Within PBEsol, Cl substituting for Ni at the Σ9 (221)[1-10] symmetric tilt grain boundary in CsCl-type NiAl (1.35 solute atoms per nm²) (remark: not checked against measurements; a lower structure may exist) is found to have a lowest segregation energy relative to the same kind of site in bulk NiAl (negative if bound) of -0.90 eV.
Within transition-state theory on rev-vdW-DF2//r2SCAN+rVV10, the reaction O-H* + MoCl5 → O-MoCl4* + HCl at a full inhibitor layer of hexanethiol (bound by HexSH + OH* → C6H13S* + H2O; 4.5 per nm²) on amorphous Al2O3 with 7.2 OH per 100 Å² of surface (1.11 nm² cell, gas at 10 Pa) (remark: not checked against measurements; from a constrained structure, not a true saddle; one patch of a glass that a learned potential made; the slab has a lower form; with estimated vibrations) is found to have a log₁₀ of the net reaction rate per surface site (s⁻¹) at 250 °C, side reactions ignored of -19.7, a log₁₀ of the net reaction rate per surface site (s⁻¹) at 400 °C, side reactions ignored of -15.8 and a log₁₀ of the net reaction rate per surface site (s⁻¹) at 550 °C, side reactions ignored of -13.4.
Within harmonic transition-state theory on RPBE//rev-vdW-DF2, CH3OH_ads → CH2OH_ads + H_ads on silicon-terminated TiSi2(111) with the C54 structure is found to have a log10 of the forward rate constant in s⁻¹ at 200 °C of -1.8, a log10 of the forward rate constant in s⁻¹ at 300 °C of 0.6, a log10 of the forward rate constant in s⁻¹ at 400 °C of 2.4, a log10 of the backward rate constant in site⁻¹ s⁻¹ at 300 °C and unit coverages of 3.0 and a log10 of the reaction probability per gas-surface collision at 300 °C of -17.0.
A C atom (in C9H24HfN3; bonded to 3 H and N; C-N 1.46 Å) of the adsorbed product of the step Hf(NEtMe)4 → Hf(NEtMe)3* + NEtMe* on bare monoclinic HfO2(-111) (coverage 0.76 per nm²) was studied in PBEsol ΔSCF on r2SCAN+rVV10 geometries (remark: its lab check passed, but had no case like this; the product may have lower forms), where its BE(C 1s) relative to E_vac of the surface prior to adsorption (single-line experimental calibration) equals 290.44 eV.
Within CCSD(T)//PBE0-D3(BJ), the gas-phase reaction SeMe(NEtMe) → SeMe + NEtMe (remark: not checked against measurements) is found to have a ΔH_diss(298 K) of the bond of 204.9 kJ mol⁻¹.
Within r2SCAN+rVV10, the etch step (*O)3Si(OH) + HF(g) + NH3(g) → (*O)3SiF + H2O(g) + NH3(g) (HF replacing OH, with NH3 as the proton's relay) on amorphous SiO2 slab with an areal density of 4.1 OH per nm² (at a site where one Si atom starts bonded to O at 1.59, O at 1.61, O at 1.64, O at 1.65 Å, 1.45 nm² cell) (remark: one patch of a glass that a learned potential made; one site of one small amorphous model; the surface is metastable, as it has a lower form) is found to have a ZPE correction to ΔE_coads of both molecules before reaction of 0.17 eV and a difference in zero-point vibrational energy between the separated products and the separated reactants of 0.00 eV.
A C atom (in C8H23N4Ti; bonded to 2 H and N, and to 3 W of the surface; one of 2 alike) of reacted Ti(NMe2)4 (split into C8H23N4Ti (on W) and H (on W)) on clean W(110) surface (coverage 0.88 per nm²) was studied in RPBE ΔSCF on r2SCAN+rVV10 geometries (remark: not checked against measurements; other products may be lower), where its C 1s BE shift vs. C bonded to 3 H and N in Ti(NMe2)4(g) (adsorbate-free surface WF added) equals -0.55 eV.
the fourth transition state in the aqueous cleavage of the Si-O bond of SiF2-O in the ring SiF2O(SiH2O)3 (a cluster model of SiO2) by HF2⁻ (3 further explicit waters, etchant at 1 mol/L, associative path; at this point: Si-O breaks) was studied in B3LYP-D4/C-PCM, where its Si–O_LG distance (LG: leaving group) equals 3.015 Å and its imaginary frequency magnitude equals 61 cm^-1.
Within r²SCAN, a Ga atom (neighbours O at 1.82, 1.88 and 1.90 Å; nearest metal Zn at 2.80 Å; 3.0 Å from the defect) with the most spin in its sphere at an O vacancy holding one H (charge 0; as H on metal; the missing O was bonded to 2 Ga and 1 Zn; nearest metals Ga at 1.9 Å, Zn at 2.5 Å, Ga at 2.9 Å, Ga at 3.0 Å and In at 3.6 Å) in amorphous InGaZnO4 (remark: a learned potential made the glass; this form is never the stable one in HSE06) is found to have a l = 0 component of the spin population in the atom's PAW augmentation sphere of 0.110 electrons, a spin-up minus spin-down p occupancy of the atom's PAW sphere of 0.117 electrons and a d-projected spin population within the atomic PAW sphere of 0.004 electrons.
Within RPBE, a regular Si-O bond near the interface of Si4O5N2 on Si(001) (0.7 Å into the Si from interface 1, total charge 0, reaction: Si-O + HF → Si-F + H-O) (remark: one path at one site in one model; not checked against measurements) is found to have an E_a,fwd of 0.40 eV, an activation energy of the reverse reaction of 1.29 eV and an energy of the final state relative to the initial state of -0.89 eV.
MoO2Cl2_ad on the Si termination of tetragonal MoSi2(112) already bearing Mo adatoms at an areal density of 19.4 nm⁻² (1.24 nm² cell) was studied in rev-vdW-DF2 (remark: the surface itself rearranges; an adsorbed state may be short-lived; it may split as it lands), where its net Bader charge of the adsorbate equals -2.25 e, its Δφ on adsorption equals 0.55 eV and its top harmonic vibrational frequency of the adsorbed species equals 549 cm^-1.
Within rev-vdW-DF2 on r2SCAN+rVV10 geometries, the reaction Si-H + H2O → Si-OH + H2 of one molecule with one Si-H bond in Si-rich hydrogenated amorphous silicon nitride (a-SiN:H, 13 at.% H, Si52N56H16 supercell) (at one 1.48 Å bond picked as typical, with the attacked Si bonded to 1 H, 2 N and 1 Si, and the leaving H to 1 Si) (remark: not checked against measurements; the glass is a bond-switching model) is found to have an energy of the unreacted molecule adjacent to the bond vs. the isolated molecule and guest-free glass of -0.04 eV.